DFT results

The reaction O-H* + Ru(EtCp)2 → O-Ru(EtCp)* + EtCpH (Ru(EtCp)2 = bis(ethylcyclopentadienyl)ruthenium) at a full inhibitor layer of trimethoxy(phenyl)silane (bound by SiPh(OMe)3 + H* → SiC8H11O2* + CH4O; 2.1 per nm²) on amorphous SiO2 with 4.1 OH/nm² (A = 1.45 nm², P = 10 Pa) was studied in transition-state theory on optB88-vdW//r²SCAN+rVV10 (remark: not checked against measurements; one patch of a glass that a learned potential made; the slab has a lower form; with estimated vibrations), where its Arrhenius activation energy of the reaction from the adsorbed state (250 °C) equals 2.70 eV, its log10 of the rate constant of the reaction from the adsorbed state in s⁻¹ (250 °C) equals -15.0, its log10 of the reverse rate constant in s⁻¹ (250 °C) equals 4.7, its Arrhenius activation energy of desorption of the gaseous product (250 °C) equals 0.61 eV, its log10 of the rate constant of desorption of the gaseous product in s⁻¹ (250 °C) equals 11.8 and its log10 of the reaction probability per collision (250 °C) equals -25.0.
The reaction MoCl5 → MoCl4* + Cl* at a full inhibitor layer of pyridine (bound by pyridine → C5H4N* + ½ H2; 4.7 per nm²) on bare W(110) (1.48 nm² cell, gas at 10 Pa) was studied in transition-state theory on rev-vdW-DF2//r²SCAN+rVV10 (remark: not checked against measurements; each molecule is taken to wait as the bound ion; from a constrained structure, not a true saddle; the adsorbed precursor is ionized, so this holds only at about one per cell; the inhibitors move aside, over an unknown barrier; the top may be a constrained point on the way into the layer; with estimated vibrations), where its Arrhenius activation energy of the reaction from the adsorbed state (400 °C) equals 1.01 eV, its log10 of the rate constant of the reaction from the adsorbed state in s⁻¹ (400 °C) equals 4.6 and its log10 of the forward rate per site in s⁻¹, ignoring the reverse reaction (400 °C) equals 3.8.
The reaction O-H* + Hf(NMe2)4 → O-Hf(NMe2)3* + HNMe2 (Hf(NMe2)4 = tetrakis(dimethylamido)hafnium) at a full inhibitor layer of butylamine (bound by BuNH2 + OH* → C4H10N* + H2O; 4.2 per nm²), less one molecule per cell, on amorphous HfO2 with 6.7 OH/nm² (A = 1.19 nm², P = 10 Pa) was studied in transition-state theory on optB88-vdW//r²SCAN+rVV10 (remark: not checked against measurements; from a constrained structure, not a true saddle; one patch of a glass that a learned potential made; the top may be a constrained point on the way into the layer; with estimated vibrations), where its Arrhenius activation energy of the reaction from the adsorbed state (250 °C) equals 0.65 eV, its log10 of the rate constant of the reaction from the adsorbed state in s⁻¹ (250 °C) equals 1.3 and its log10 of the reaction probability per collision (250 °C) equals -8.0.
Within transition-state theory on optB88-vdW//r²SCAN+rVV10, the reaction C6H6N* + NH3 → aniline + NH2* at a full inhibitor layer of aniline (bound by aniline → C6H6N* + ½ H2; 5.4 per nm²) on bare copper(111) (A = 1.48 nm², P = 10 Pa) (remark: r2SCAN+rVV10 missed its lab check on layers' densities and losses; the reference surface relaxed to a lower form) is found to have a Arrhenius activation energy of the reaction from the adsorbed state (250 °C) of 0.61 eV, a log10 of the rate constant of the reaction from the adsorbed state in s⁻¹ (250 °C) of 8.4, a log10 of the reverse rate constant in s⁻¹ (250 °C) of 4.2, a Arrhenius activation energy of desorption of the gaseous product (250 °C) of 0.63 eV, a log10 of the rate constant of desorption of the gaseous product in s⁻¹ (250 °C) of 11.5 and a log10 of the reaction probability per collision (250 °C) of -9.2.
The reaction Ru(EtCp)2 → C14H17Ru* + H* (by C-H scission; Ru(EtCp)2 = bis(ethylcyclopentadienyl)ruthenium) at a full inhibitor layer of isopropanol (bound by iPrOH → C3H7O* + ½ H2; 3.8 per nm²) on bare ruthenium(0001) (A = 1.57 nm², P = 10 Pa) was studied in transition-state theory on r²SCAN+rVV10 (remark: not checked against measurements; an unconfirmed saddle; the inhibitors move aside, over an unknown barrier; with estimated vibrations), where its Arrhenius activation energy of the reaction from the adsorbed state (250 °C) equals 0.55 eV, its log10 of the prefactor of the reaction from the adsorbed state in s⁻¹ (250 °C) equals 12.8, its log10 of the rate constant of the reaction from the adsorbed state in s⁻¹ (250 °C) equals 7.6, its log10 of the reverse rate constant in s⁻¹ (250 °C) equals 6.8 and its log10 of the reaction probability per collision (250 °C) equals -5.6.
The reaction O-H* + Hf(NMe2)4 → O-Hf(NMe2)3* + HNMe2 (Hf(NMe2)4 = tetrakis(dimethylamido)hafnium) at a full inhibitor layer of (dimethylamino)trimethylsilane (bound by SiMe3(NMe2) + H* → SiC3H9* + C2H7N; 2.7 per nm²), less one molecule per cell, on amorphous Al2O3 with 7.2 OH per nm² (1.11 nm² cell, gas at 10 Pa) was studied in transition-state theory on r²SCAN+rVV10 (remark: not checked against measurements; one patch of a glass that a learned potential made; the slab has a lower form; with estimated vibrations), where its Arrhenius activation energy of the reaction from the adsorbed state (250 °C) equals 0.24 eV, its log10 of the prefactor of the reaction from the adsorbed state in s⁻¹ (250 °C) equals 8.6, its log10 of the rate constant of the reaction from the adsorbed state in s⁻¹ (250 °C) equals 6.3, its log10 of the reverse rate constant in s⁻¹ (250 °C) equals 6.3 and its log10 of the reaction probability per collision (250 °C) equals -3.8.
Within transition-state theory on r²SCAN+rVV10, the reaction N-H* + RuCp2 → N-Ru(C5H5)* + CpH (RuCp2 = bis(cyclopentadienyl)ruthenium) at a full inhibitor layer of acetic acid (bound by AcOH + NH2* → C2H3O2* + NH3; 4.3 per nm²) on NH2/NH-terminated amorphous Si3N4 (4.3 NH2/nm², 4.3 NH/nm²) (A = 1.16 nm², P = 10 Pa) (remark: not checked against measurements; its edge-sharing tetrahedra may be unusually reactive; one patch of a glass that a learned potential made; the slab has a lower form; with estimated vibrations) is found to have a Arrhenius activation energy of the reaction from the adsorbed state (250 °C) of 3.21 eV, a log10 of the prefactor of the reaction from the adsorbed state in s⁻¹ (250 °C) of 11.8, a log10 of the rate constant of the reaction from the adsorbed state in s⁻¹ (250 °C) of -19.2, a log10 of the reverse rate constant in s⁻¹ (250 °C) of 4.4, a Arrhenius activation energy of desorption of the gaseous product (250 °C) of 1.22 eV and a log10 of the prefactor of desorption of the gaseous product in s⁻¹ (250 °C) of 18.4.
The reaction MoO2Cl2 → MoO2Cl* + Cl* on clean TiN(100) (A = 1.16 nm², P = 10 Pa) was studied in transition-state theory on rev-vdW-DF2//r²SCAN+rVV10 (remark: this method missed its lab check on sticking probabilities), where its Arrhenius activation energy of the reaction from the adsorbed state (250 °C) equals 0.90 eV, its log10 of the rate constant of the reaction from the adsorbed state in s⁻¹ (250 °C) equals 4.0, its log10 of the reverse rate constant in s⁻¹ (250 °C) equals 9.5 and its log10 of the forward rate per site in s⁻¹, ignoring the reverse reaction (250 °C) equals 3.8.